First-principles data

Crystal & Symmetry & Theory & Remark & Highest Γ-point phonon frequency [1/cm] \\
\hline
Ge2S3Se & Pm & rVV10 & without LO-TO splitting & 340 \\